DFT results

1. a Si dangling bond (backed by two N and one O) with added Cl near the interface of Si2N2O on Si(001), 3.5 Å into the amorphous Si2N2O from interface 1: DFT (r2SCAN) (remark: one site in one model; the site was built around H, so may be tight; a lower structure may be missing; not checked against measurements) binding energy of Cl relative to a free Cl atom (positive if bound), charge state 0 before and after binding 3.67 eV, chlorine binding energy referenced to the free atom for a Fermi level at the silicon valence band edge (positive when bound) 3.67 eV, BE relative to gas-phase atomic Cl (E<sub>F</sub> = (E<sub>C</sub> + E<sub>V</sub>)/2 of Si, positive = favorable binding) 3.67 eV, chlorine binding energy referenced to the free atom for a Fermi level at the silicon conduction band edge (positive when bound) 3.67 eV
2. O vacancy near the Si<sub>4</sub>O<sub>5</sub>N<sub>2</sub>-on-Si(001) interface after Cl addition to the defect, 0.3 Å into the amorphous Si4O5N2 from interface 1: DFT (r2SCAN) (remark: one site in one model; the passivant doesn't stay bonded at the defect; its depth differs with its charge; not checked against measurements) chlorine binding energy referenced to the free atom for a Fermi level at the silicon conduction band edge (positive when bound) 2.34 eV